{"compound": "Na3ZrN2", "space_group": "P-3m1", "method": "DFT-r2SCAN", "cell volume per atom [Å3/atom]": 19.8}
{"compound": "Pt3P2S8", "space_group": "P-3m1", "method": "r2SCAN+D4", "remark": "without LO-TO splitting", "top zone-centre optical mode [cm⁻¹]": 737}
{"compound": "Ra2SrBr6", "space_group": "I4/mmm", "method": "r2SCAN+rVV10", "magnetic moment per atom [μB per atom]": 0.00}
{"compound": "Rb3TeF", "space_group": "Pm-3m", "method": "an optimally tuned hybrid with spin-orbit coupling", "theoretical band-gap energy [eV]": 3.99}
{"compound": "Na2HgGeO4", "space_group": "I-4", "method": "DFT-r2SCAN", "cell volume per atom [Å3/atom]": 14.8}
{"compound": "CeCl2F6", "space_group": "C2", "method": "r2SCAN+rVV10", "V_zz(Cl) [10²¹ V/m²]": 75.23, "chlorine quadrupole asymmetry parameter": 0.02, "³⁵Cl NQR frequency [MHz]": 74.31, "magnitude of the quadrupole coupling constant (QCC) of ³⁵Cl [MHz]": 148.61}
{"compound": "TlBaI3", "space_group": "P4/nmm", "method": "DFT-r2SCAN", "optical dielectric constant": 4.38}
{"compound": "AlTaO4", "space_group": "C2/m", "method": "a learned potential, quasi-harmonic to first order, on a structure that the potential relaxed and DFT didn't", "orientationally averaged coefficient of linear thermal expansion α at room temperature from a machine-learned interatomic potential [ppm/°C]": 3.0, "average linear CTE (300–1000 K, MLIP) [ppm/°C]": 4.3, "thermodynamic Grüneisen parameter at room temperature computed with a machine-learned interatomic potential": 0.73, "thermal pressure coefficient αK_T at room temperature (MLIP) [MPa/K]": 1.80}